Compound & Space group & Case & Functional & Remark & Energy relative to the ordered I422 structure [meV per atom] \\
\hline
CsRbAg2F6 & P4/mmm & P4/mmm order with 33% unlike pairs & WC & doubtful: it includes the strain energy of another functional's geometry & -0.461 \\